Computed values

compound  case  method  remark  result
an N vacancy near the interface of Si3N4 on the polar faces of Al0.25Ga0.75N  5.3 Å into the amorphous Si3N4 from interface 2, the N face, (000-1), of Al0.25Ga0.75N against Si3N4, at a site bonded to 3 Si, Fermi level at the VBM of Al0.25Ga0.75N, against N2 molecules  HSE  one site in one model; includes a wider rearrangement of the stack; not converged with the cell's size; not checked against measurements  defect formation energy in charge state +3 -5.63 eV
CHC on Ru(0001)  -  optB88-vdW//rev-vdW-DF2  the same calculation in rev-vdW-DF2 missed its lab check  ΔEf [CH4(g)/H2(g) reference] 1.96 eV
O(ads) on Mo(110) predosed with O to 6.2 atoms per nm²  simulation cell of 1.12 nm² in the surface plane  optB88-vdW//rev-vdW-DF2  the same calculation in rev-vdW-DF2 missed its lab check on clean surfaces  ΔEf [H2O(g)/H2(g) reference] -1.57 eV; E_ads − E_ads(clean surface), positive if weaker 0.34 eV
atomic O adsorbed on Co/Si-terminated CoSi(100) precovered with 15.4 Si per nm²  1.17 nm² cell  r2SCAN+rVV10//rev-vdW-DF2  the same calculation in rev-vdW-DF2 missed its lab check on clean surfaces; the slab's lower magnetic state isn't used  ΔEf [H2O(g)/H2(g) reference] -1.51 eV; E_ads − E_ads(clean surface), positive if weaker -1.06 eV
SiHBr2 adsorbed on the TiSi2 (131) facet terminated by silicon and titanium (C54 structure, a axis shortest, c axis longest)  -  r2SCAN+rVV10//rev-vdW-DF2  the same calculation in rev-vdW-DF2 missed its lab check; some starts fell apart, so it may be short-lived  ΔEf (vs. HBr(g), SiH4(g), H2(g)) -3.78 eV
W((CH3)3CN)2(N(CH3)2) adsorbed on W(110)  -  RPBE//rev-vdW-DF2  the same calculation in rev-vdW-DF2 missed its lab check  E_form using solid W and CH4, NH3 and H2 gases as references 8.81 eV
NH2 adsorbed on Rh(111) precovered with 1.3 (Cp) per nm²  1.57 nm² cell  r2SCAN+rVV10//rev-vdW-DF2  the same calculation in rev-vdW-DF2 missed its lab check on clean surfaces; the slab's lower magnetic state isn't used  ΔEf [NH3(g)/H2(g) reference] -0.48 eV
adsorbed BC on Al/Ir-terminated IrAl(110)  -  r2SCAN+rVV10//rev-vdW-DF2  the same calculation in rev-vdW-DF2 missed its lab check  ΔEf (vs. BH3(g), CH4(g), H2(g)) 1.28 eV
CH3CH2CHC on Ir(211)  -  RPBE//rev-vdW-DF2  the same calculation in rev-vdW-DF2 missed its lab check  ΔEf [CH4(g)/H2(g) reference] 3.52 eV
Ru(CO)2 on CsCl-structured RuSi(110), mixed Ru/Si termination  -  RPBE//rev-vdW-DF2  the same calculation in rev-vdW-DF2 missed its lab check  E_form using solid Ru and CH4, H2O and H2 gases as references 3.70 eV
SiI/PtSi(011), Si-terminated, axes b < a < c  -  rev-vdW-DF2  this method missed its lab check; some starts fell apart, so it may be short-lived  ΔEf (vs. SiH4(g), HI(g), H2(g)) -1.32 eV
adsorbed C2 on Al/Rh-terminated RhAl(110)  -  optB88-vdW//rev-vdW-DF2  the same calculation in rev-vdW-DF2 missed its lab check  ΔEf [CH4(g)/H2(g) reference] 3.74 eV
CF3C(O)2CHC(O)CF2O adsorbed on Cu(111)  -  r2SCAN+rVV10//rev-vdW-DF2  the same calculation in rev-vdW-DF2 missed its lab check  formation energy relative to H2O(g), CH4(g), HF(g) and H2(g) 10.23 eV
CH3O/IrSi(011), Si-terminated, axes b < a < c  -  rev-vdW-DF2  this method missed its lab check  ΔEf (vs. CH4(g), H2O(g), H2(g)) -0.21 eV
MoH(NH2)Cp2 adsorbed on Mo/N-terminated β-Mo2N(001)  -  rev-vdW-DF2  this method missed its lab check; some starts fell apart, so it may be short-lived  E_form using solid Mo and CH4, NH3 and H2 gases as references 7.60 eV
interstitial F in amorphous In-Ga oxide (In:Ga = 1:2)  mean over sites, Fermi level at the conduction band minimum, against ½F2  r²SCAN  a learned potential made the glass; not checked against measurements  formation energy in charge state -1 -3.23 eV
adsorbed SiClF on Ni/Si-terminated NiSi(111)  -  RPBE//rev-vdW-DF2  the same calculation in rev-vdW-DF2 missed its lab check; some starts fell apart, so it may be short-lived  formation energy relative to HF(g), SiH4(g), HCl(g) and H2(g) -2.22 eV
Cl_O in low-density a-InGaZnO4 (4.75 g/cm³)  EF at the CB minimum, chemical potentials set to half the Cl2 and O2 energies, oxygen site previously 1.83 Å from Ga, 2.00 Å from Zn and 2.06 Å from In  HSE06 (relaxed in HSE06)  a learned potential made the glass; not checked against measurements; one site in one model; the ion has left its site, so it's more like an interstitial near a neutral vacancy  formation energy in charge state -1 2.21 eV
N2 molecule at an interstitial site in amorphous InGaZnO with an In:Ga:Zn ratio of 5:1:6  site: beside a void, species at charge 0: N2 molecule, metal bonds: none for one N and Zn at 2.32 Å for the other, Fermi level: CBM, reference: N2 gas  HSE06 (relaxed in HSE06)  a learned potential made the glass; not checked against measurements; without dispersion; one site in one model  formation energy in charge state 0 1.59 eV
Co(CH2CHCH) adsorbed on Si-terminated CoSi2(111)  -  rev-vdW-DF2  this method missed its lab check  formation energy with Co(s), CH4(g) and H2(g) as reference states 2.47 eV
N_O defect in amorphous Ga2O3  site: O, original coordination: 3 Ga (1.86, 1.90, 1.92 Å), Fermi level: CBM, reference states: ½N2 and ½O2  HSE  a learned potential made the glass; not checked against measurements, and a related check on crystals missed; a single hole may be bound too weakly; one site in one model  formation energy in charge state 0 4.92 eV
peroxy linkage formed by self-trapped holes (charge state +2) in an amorphous oxide of In and Zn in the atomic ratio 5:1  on atoms at most a few Å from an O site at the VB maximum, starting bond distances to Zn/In/In = 1.90/2.09/2.22 Å, EC − EF = 0, ref. perfect film  HSE  a learned potential made the glass; not checked against measurements, and a related check on crystals missed; one site in one model  formation energy in charge state +2 1.81 eV
N on O's site in amorphous In-Ga-Zn oxide (In:Ga:Zn = 1:1:2)  at an O site originally bonded to Zn at 1.96 Å, Zn at 1.97 Å, Zn at 2.12 Å, In at 2.17 Å, Fermi level at the conduction band minimum, against ½N2 and ½O2  DD-PBE0  a learned potential made the glass; not checked against measurements, and a related check on crystals missed; one site in one model  formation energy in charge state +1 6.69 eV; formation energy in charge state -1 3.40 eV
Ta(NH3)Cp(CO)2 adsorbed on N-terminated ε-TaN(10-11)  -  r2SCAN+rVV10//rev-vdW-DF2  the same calculation in rev-vdW-DF2 missed its lab check; a bond is so stretched that an adsorbate may be little more than its pieces; a pose with a barely broken bond is lower; some starts fell apart, so it may be short-lived  formation energy relative to Ta(s), CH4(g), H2O(g), NH3(g) and H2(g) 4.76 eV
SiCl on (010)-oriented ScSi with a mixed Sc/Si terminating layer (crystal axes chosen so that c < a < b)  -  RPBE//rev-vdW-DF2  the same calculation in rev-vdW-DF2 missed its lab check; a bond is so stretched that an adsorbate may be little more than its pieces  ΔEf (vs. SiH4(g), HCl(g), H2(g)) -1.46 eV
interstitial C near the interface of SiO2 on 4H-SiC(1-100)  5.7 Å into the amorphous SiO2 from interface 1, bonded to 1 O + 1 Si at charge +2, bonded to 1 O + 2 Si at charge -2, Fermi level at the VBM of 4H-SiC, against graphite  HISS  one site in one model; includes a wider rearrangement of the stack; not checked against measurements  defect formation energy in charge state +2 2.91 eV; defect formation energy in charge state 0 4.24 eV; defect formation energy in charge state -1 8.20 eV
O-site N dopant in amorphous InGaZnO (In/Ga/Zn = 2/1/1)  oxygen position formerly bound to gallium at 1.86 and 1.88 Å, zinc at 2.10 Å and indium at 2.14 Å, Fermi level at the bottom of the conduction band, relative to half a molecule each of N2 and O2  HSE  a learned potential made the glass; not checked against measurements, and a related check on crystals missed; a single hole may be bound too weakly; one site in one model  formation energy in charge state 0 5.08 eV
O2 molecule at an interstitial site in amorphous InGaZnO with an In:Ga:Zn ratio of 3:2:1  site adjoining a void, optimized at q = 0 to O2 of spin multiplicity 3, one O with no M–O bond, the other with a 2.58 Å bond to In, εF at the CBM, chemical potential set by O2 gas  HISS  a learned potential made the glass; not checked against measurements, and a related check on crystals missed; without dispersion; one site in one model  formation energy in charge state 0 1.03 eV; formation energy in charge state -1 -0.03 eV; formation energy in charge state -2 -0.80 eV
F_O defect in amorphous In2O3  site: O, original coordination: 3 In (2.09, 2.14, 2.17 Å), Fermi level: CBM, reference states: ½F2 and ½O2  HSE06 (relaxed in HSE06)  a learned potential made the glass; not checked against measurements; one site in one model  formation energy in charge state +1 -1.86 eV